hexagonal MgZnPF (space group P-6m2) was studied in PET-MAD-S 1.6+D3(BJ) (machine-learned potential), where its formation enthalpy equals -1.50 eV per atom.
Within MS2, orthorhombic Ag<sub>3</sub>Cu<sub>3</sub>Sn<sub>2</sub> (space group Pmm2) (remark: doubtful: it includes the strain energy of another functional's geometry) is found to have a formation enthalpy of 0.01 eV per atom.
monoclinic SnMoS<sub>4</sub> (space group P2/m) was studied in rev-vdW-DF2, where its formation enthalpy equals -0.55 eV per atom.
Within PBEsol, monoclinic AuAg<sub>2</sub>Cu<sub>2</sub>In<sub>7</sub> (space group P2) is found to have a formation enthalpy of -0.03 eV per atom.
Within r2SCAN, monoclinic Ru<sub>4</sub>Ni<sub>4</sub>Ge<sub>3</sub>Si<sub>5</sub> (space group Pm) is found to have a formation enthalpy of -0.45 eV per atom.
Within MACE-MPA-0 (machine-learned potential), Fe3Mn (space group R-3m) is found to have a formation enthalpy of 0.06 eV per atom.
rhombohedral ScSbSe<sub>3</sub> (space group R3m) was studied in r2SCAN (remark: doubtful: it includes the strain energy of another functional's geometry), where its formation enthalpy equals -1.08 eV per atom.
Within PET-OMat-S (machine-learned potential), hexagonal HfWN<sub>2</sub> (space group P-6m2) is found to have a formation enthalpy of -0.83 eV per atom.
Within r2SCAN, monoclinic MgZnO<sub>2</sub> (space group C2/m) (remark: doubtful: it includes the strain energy of another functional's geometry) is found to have a formation enthalpy of -2.26 eV per atom.
Within PET-OMat-S (machine-learned potential), tetragonal ScRe<sub>5</sub>Sn<sub>2</sub>C<sub>2</sub> (space group I4/mmm) is found to have a formation enthalpy of 0.25 eV per atom.
Within r2SCAN, monoclinic In<sub>2</sub>GaP<sub>3</sub> (space group Cm) (P1 order) (remark: doubtful: it includes the strain energy of another functional's geometry) is found to have a formation enthalpy of -0.39 eV per atom.
orthorhombic NaLiFe<sub>2</sub>F<sub>6</sub> (space group Amm2) was studied in PBEsol, where its formation enthalpy equals -2.27 eV per atom.
Within PBE, orthorhombic ZrTa<sub>3</sub>C<sub>4</sub> (space group Pmmm) is found to have a formation enthalpy of -0.74 eV per atom.
Within PBE, tetragonal Li<sub>2</sub>Be<sub>2</sub>GeS (space group P4mm) is found to have a formation enthalpy of -0.41 eV per atom.
SrC2N2Se2 (space group C2/c) was studied in r2SCAN, where its formation enthalpy equals -0.47 eV per atom.
Within SevenNet-l3i5 (machine-learned potential), tetragonal Ni<sub>2</sub>Zn<sub>2</sub>PAs (space group P4mm) is found to have a formation enthalpy of -0.11 eV per atom.
tetragonal BaMnSb<sub>2</sub> (space group I4/mmm) was studied in MACE-MPA-0 (machine-learned potential), where its formation enthalpy equals -0.48 eV per atom.
orthorhombic W<sub>2</sub>SiGe<sub>3</sub> (space group Amm2) was studied in PET-OMat-S (machine-learned potential), where its formation enthalpy equals 0.00 eV per atom.
orthorhombic Fe<sub>2</sub>PtNi (space group Pmmm) was studied in r2SCAN+rVV10 (remark: doubtful: it includes the strain energy of another functional's geometry), where its formation enthalpy equals -0.21 eV per atom.
hexagonal Mn<sub>3</sub>Pt<sub>3</sub>SbP<sub>2</sub> (space group P-6) was studied in PBEsol (remark: doubtful: it includes the strain energy of another functional's geometry), where its formation enthalpy equals -0.21 eV per atom.
rhombohedral sodium antimonite (space group R-3m) was studied in LDA (remark: doubtful: it includes the strain energy of another functional's geometry), where its formation enthalpy equals -1.32 eV per atom.
trigonal WReSe<sub>2</sub>Te<sub>2</sub> (space group P3m1) was studied in r2SCAN+rVV10 (remark: doubtful: it includes the strain energy of another functional's geometry), where its formation enthalpy equals -0.12 eV per atom.
tetragonal ScHfRu<sub>2</sub> (space group P4/mmm) was studied in PBE, where its formation enthalpy equals -0.70 eV per atom.
Within r2SCAN, hexagonal IrCuAl<sub>6</sub> (space group P-6m2) is found to have a formation enthalpy of -0.34 eV per atom.